Simulation summary

With GGA-PBE, we obtain for SnSiC2 [P3m1, No. 156] (-2.25% equibiaxial strain in (0001), other strain components zero) a calculated smallest direct gap of 2.253 eV.

With PBE+D3(BJ), we obtain for WMo3S8 [Pmm2, No. 25] ([100]–[010] shear strain: +1.8%) a calculated smallest direct gap of 1.421 eV.

Calculations on ScGaN2 [P3m1, No. 156] with AM05 yield a calculated smallest direct gap of 2.304 eV.

With HSE, we obtain for WMoO6 [Amm2, No. 38] a calculated smallest direct gap of 2.589 eV.

Calculations on ZnGaPS [R3m, No. 160] (-0.5% equibiaxial strain in (0001)) with WC yield a calculated smallest direct gap of 1.904 eV.

With HSE06@PBE, we obtain for ZnP2O6 [Cc] (+1% uniaxial strain along [100]) a calculated smallest direct gap of 6.857 eV.

With GGA-PBEsol, we obtain for ZnZrN2 [Ima2, No. 46] (in the SnZrN2 lattice) a calculated smallest direct gap of 0.815 eV.

With HSE06@PBE, we obtain for HfSi2N4 [P21/m, No. 11] a calculated smallest direct gap of 3.609 eV.